Computed values

Compound & Space group & Functional & Plasma energy ħω_p [eV] & rms electron group velocity at E$_F$ [×10⁵ m/s] & λ × ρ$_0$ [×10⁻¹⁶ Ω m²] & min. plasma freq. [eV] & Highest plasma frequency ω$_p$ in any direction [eV] & ρλ product along the best axis [×10⁻¹⁶ Ω m²] \\
\hline
Ca1 Ge2 Li1 & No. 62 & DFT-r2SCAN & 2.78 & 4.38 & 29.2 & 2.05 & 3.77 & 17.5 \\
Ag2 Ga9 Mg3 & No. 71 & DFT-r2SCAN & 5.03 & 7.77 & 16.4 & 4.46 & 5.90 & 12.5 \\
C3 N1 S3 Sc8 & No. 166 & DFT-r2SCAN & 2.58 & 4.22 & 32.7 & 2.25 & 2.73 & 29.9 \\
Co1 In5 Nd1 & No. 123 & DFT-r2SCAN & 4.15 & 6.98 & 20.4 & 3.28 & 4.53 & 17.4 \\
B1 Mn1 W1 & No. 12 & DFT-r2SCAN & 2.10 & 2.52 & 30.4 & 1.99 & 2.16 & 29.3 \\
C2 Ge1 Si1 Ta4 & No. 187 & DFT-r2SCAN & 4.61 & 6.23 & 15.2 & 4.40 & 5.01 & 13.0 \\
Bi2 Ga1 Y6 & No. 189 & r2SCAN+rVV10 & 1.52 & 1.78 & 47.0 & 1.10 & 2.13 & 28.0 \\
Cd1 Cr1 S4 Sn1 & No. 74 & DFT-r2SCAN & 2.19 & 4.00 & 44.4 & 2.01 & 2.42 & 40.3 \\
Ga1 Mg1 Sn2 & No. 65 & DFT-r2SCAN & 9.07 & 13.1 & 8.27 & 8.22 & 9.61 & 7.58 \\
Co1 Mn2 Ru1 & No. 44 & DFT-r2SCAN & 2.38 & 2.53 & 24.8 & 1.85 & 2.95 & 16.2 \\
Ga4 Mn2 Y1 & No. 139 & DFT-r2SCAN & 2.98 & 3.98 & 23.4 & 2.69 & 3.49 & 17.7 \\
Ta8N & P42/mnm & DFT-r2SCAN & 4.53 & 4.29 & 10.7 & 3.61 & 5.97 & 6.29 \\